* W(110) with an adlayer of Si atoms, 1.14 nm² cell: optB88-vdW//rev-vdW-DF2 (remark: lies above a mixture of thinner and denser layers in rev-vdW-DF2) E<sub>f</sub> per adsorbate at 7.9 nm⁻² (average, referenced to SiH<sub>4</sub>(g) and H<sub>2</sub>(g)) -1.00 eV
* SiH* on Ru/Si-terminated RuSi(110) (CsCl-type), 0.97 nm² cell: r2SCAN+rVV10//rev-vdW-DF2 (remark: not checked against measurements; at best metastable in rev-vdW-DF2) E<sub>f</sub> per adsorbate at 9.3 nm⁻² (average, referenced to SiH<sub>4</sub>(g) and H<sub>2</sub>(g)) -0.58 eV
* atomic P adlayer on Ni/Si-terminated NiSi(111), 1.16 nm² cell: rev-vdW-DF2 (remark: not checked against measurements) E<sub>f</sub> per adsorbate at 13.8 nm⁻² (average, referenced to PH<sub>3</sub>(g) and H<sub>2</sub>(g)) -0.47 eV, E<sub>f</sub> per adsorbate at 15.5 nm⁻² (average, referenced to PH<sub>3</sub>(g) and H<sub>2</sub>(g)) -0.28 eV
* NH<sub>2</sub>* on Mo(110), 1.12 nm² cell: rev-vdW-DF2 E<sub>f</sub> per adsorbate at 0.9 nm⁻² (average, referenced to NH<sub>3</sub>(g) and H<sub>2</sub>(g)) -1.24 eV, E<sub>f</sub> per adsorbate at 3.6 nm⁻² (average, referenced to NH<sub>3</sub>(g) and H<sub>2</sub>(g)) -1.24 eV, E<sub>f</sub> per adsorbate at 5.3 nm⁻² (average, referenced to NH<sub>3</sub>(g) and H<sub>2</sub>(g)) -1.23 eV, E<sub>f</sub> per adsorbate at 7.1 nm⁻² (average, referenced to NH<sub>3</sub>(g) and H<sub>2</sub>(g)) -1.23 eV, E<sub>f</sub> per adsorbate at 8.0 nm⁻² (average, referenced to NH<sub>3</sub>(g) and H<sub>2</sub>(g)) -1.13 eV, E<sub>f</sub> per adsorbate at 8.9 nm⁻² (average, referenced to NH<sub>3</sub>(g) and H<sub>2</sub>(g)) -1.06 eV
* Co/Co(0001), 0.85 nm² cell: rev-vdW-DF2 (remark: not checked against measurements) E<sub>f</sub> per adsorbate at 1.2 nm⁻² (average, referenced to bulk Co) 1.03 eV, E<sub>f</sub> per adsorbate at 18.8 nm⁻² (average, referenced to bulk Co) 0.02 eV
* an adlayer of atomic N on Ru(0001), 1.02 nm² cell: optB88-vdW//rev-vdW-DF2 E<sub>f</sub> per adsorbate at 1.0 nm⁻² (average, referenced to N<sub>2</sub>(g)) -1.15 eV, E<sub>f</sub> per adsorbate at 3.9 nm⁻² (average, referenced to N<sub>2</sub>(g)) -1.00 eV, E<sub>f</sub> per adsorbate at 5.9 nm⁻² (average, referenced to N<sub>2</sub>(g)) -0.78 eV, E<sub>f</sub> per adsorbate at 7.9 nm⁻² (average, referenced to N<sub>2</sub>(g)) -0.58 eV, E<sub>f</sub> per adsorbate at 9.8 nm⁻² (average, referenced to N<sub>2</sub>(g)) -0.35 eV, E<sub>f</sub> per adsorbate at 11.8 nm⁻² (average, referenced to N<sub>2</sub>(g)) -0.16 eV
* layer of CN adsorbed on the scandium/silicon-terminated (010) facet of ScSi (indexed with c < a < b), 1.16 nm² cell: rev-vdW-DF2 (remark: not checked against measurements) average formation energy ΔE<sub>form</sub> per adsorbed species at 0.9 adsorbates/nm², with gaseous CH<sub>4</sub>, NH<sub>3</sub> and H<sub>2</sub> as references 1.22 eV, average formation energy ΔE<sub>form</sub> per adsorbed species at 3.4 adsorbates/nm², with gaseous CH<sub>4</sub>, NH<sub>3</sub> and H<sub>2</sub> as references 1.30 eV, average formation energy ΔE<sub>form</sub> per adsorbed species at 4.3 adsorbates/nm², with gaseous CH<sub>4</sub>, NH<sub>3</sub> and H<sub>2</sub> as references 1.42 eV, average formation energy ΔE<sub>form</sub> per adsorbed species at 5.2 adsorbates/nm², with gaseous CH<sub>4</sub>, NH<sub>3</sub> and H<sub>2</sub> as references 1.55 eV, average formation energy ΔE<sub>form</sub> per adsorbed species at 6.9 adsorbates/nm², with gaseous CH<sub>4</sub>, NH<sub>3</sub> and H<sub>2</sub> as references 1.88 eV
* adlayer of CH on the Si-terminated (10-12) surface of TaSi<sub>2</sub>, 1.53 nm² cell: optB88-vdW//rev-vdW-DF2 (remark: not checked against measurements; the surface itself rearranges) E<sub>f</sub> per adsorbate at 7.9 nm⁻² (average, referenced to CH<sub>4</sub>(g) and H<sub>2</sub>(g)) 1.14 eV, E<sub>f</sub> per adsorbate at 9.8 nm⁻² (average, referenced to CH<sub>4</sub>(g) and H<sub>2</sub>(g)) 1.28 eV, E<sub>f</sub> per adsorbate at 10.5 nm⁻² (average, referenced to CH<sub>4</sub>(g) and H<sub>2</sub>(g)) 1.30 eV